AgAl5Te8 [P-42m, tetragonal] by derived from a search for surface states (r²SCAN+rVV10) => fraction of the bulk semilocal band gap retained at the surface 95 %
Pa4Tc7Ge6 [Im-3m, cubic] by PBEsol => shear elastic modulus 101 GPa, tensile modulus 259 GPa
Ba2Al8S13 [Pm, monoclinic] by r2SCAN => E_f -1.46 eV/atom
Pt27Cu5 [P4/mmm] by r2SCAN => magnetic moment 0.00 Bohr magnetons per atom
Ni3Pt2Be4 [I4/mmm], neutral Pt vacancy, Pt-rich by r2SCAN => energy of formation 1.74 eV
Li2HfSe3 [C2/m], neutral Se vacancy by r2SCAN => net magnetic moment of the vacancy supercell relative to the pristine supercell 0.00 Bohr magnetons
WIrAl [F-43m, cubic], (2 1 0) slab by r2SCAN => work function φ 4.53 eV
Zr8Ge2C7 [P-3m1] by r2SCAN => bulk modulus B0 197 GPa
orthorhombic BeSiN2 [Pna21] by HSE06 => theoretical min. direct gap 6.66 eV
KBa2PCl2 [P-3m1, trigonal] by r²SCAN+rVV10 => density 3.44 g/cc, decomposition energy (negative if stable) 4 meV atom⁻¹, cohesive energy Ec 4.01 eV/atom
La3YS6 [P2_1/m, monoclinic] by r²SCAN+rVV10 => bulk modulus B0 80 GPa
HgSn7S8 [Pmc2_1, orthorhombic] by r²SCAN+rVV10 => density 5.37 g/cc, decomposition energy (negative if stable) 42 meV atom⁻¹, cohesive energy Ec 3.55 eV/atom
RaGeSi5N8 [Pmn2_1, orthorhombic], point defect B_Si by r²SCAN, against HSE06's band edges => min(ET − EV, EC − ET) for the deepest defect level 1.76 eV, acceptor energy level EA measured from the top of the valence band 2.03 eV
Li2Fe2O3 [C2, monoclinic] by r²SCAN+U+rVV10 => mean atomic volume 9.2 Å^3/atom
HgBe4Te5 [I-4m2] by r²SCAN+rVV10 => mean atomic volume 24.7 Å^3/atom
Mn2Ru3Si [Immm, orthorhombic], (0 1 1) slab by r2SCAN => surface energy 2.89 J/m²
Zn2SnSiN4 [Pc, monoclinic] by r2SCAN => density 5.87 g/cc, decomposition energy (negative if stable) 12 meV atom⁻¹, cohesive energy Ec 4.25 eV/atom
Cd3Zn7Al4Se15 [P1] by r2SCAN => ion-clamped dielectric constant (r²SCAN) 6.17
Mo20FeSi42 [P2, monoclinic] by r2SCAN => theoretical E_gap 0.00 eV
Hf2Pt2AlSb [P-4m2], (201) surface by r2SCAN (remark: may be polar) => surface energy 1.85 J/m²
Cr3Mo2O12 [Pbcn, orthorhombic], (1 0 1) slab by r2SCAN => surface energy 0.78 J/m²
ZrRhIr2PdAu [C2/m, monoclinic] by r2SCAN => E_f -0.52 eV/atom
BiGeTe3 [R-3, rhombohedral] by optB86b-vdW => mean atomic volume 33.5 Å^3/atom
Ge3Se4S [C2/m, monoclinic] by r²SCAN+rVV10 => magnetic moment 0.00 Bohr magnetons per atom
Ag3VS4 [P-43n, cubic] by r²SCAN+rVV10 => mean atomic volume 20.6 Å^3/atom
layered perovskite Sr2MoO4, (0 0 1) slab by r2SCAN => surface energy 0.86 J/m²
Sc3MgCu8 [P3m1, trigonal], (01-12) slab by r2SCAN => surface energy 1.58 J/m²
YMgInS4 [P4_122, tetragonal] by HSE06 => theoretical min. direct gap 3.40 eV, theoretical electronic band gap Eg with SOC included 3.36 eV
double perovskite Sr2InTaO6, (0 0 1) slab by r2SCAN => surface energy 1.27 J/m²
CO2 [I-42d] by r²SCAN+rVV10 => EST(h⁺) 0.68 eV, position of the hole polaron level relative to the valence band edge 2.31 eV
SnTe5 [P2/m, monoclinic], (0 1 0) slab by r²SCAN+rVV10 => surface energy 0.41 J/m²
GdZr7O15F [P1, triclinic], temperature: 1000 by PET-OMat corrected by r²SCAN => CTE anisotropy Δα (max − min over a, b and c) between 300 K and 1000 K, from MD using a DFT-corrected force field 15.0 ×10⁻⁶ K⁻¹